Task: estimate the r2SCAN result for tetragonal Ti2YN3 (I4/mmm) (biaxial ε∥ = +2%, (001) plane).
Answer: lattice strain Δd/d0 of the (001) planes -0.996 %

Task: estimate the mBEEF result for tetragonal CuPdV2 (P4/mmm).
Answer: formation energy -0.13 eV/atom

Q: What does PBEsol give for orthorhombic Sn2PdCa (Cmcm) (external pressure of 6 GPa)?
A: The N(E) within ~0.2 eV of EF is 0.320 states/eV per atom.

Task: estimate the PBEsol result for Hg4Zn4SeSTe6 (P1) (+3.6% biaxial strain in the (001) plane).
Answer: strain energy 17.86 meV/atom and average in-plane stress (σxx + σyy)/2 (tensile > 0) 2.707 GPa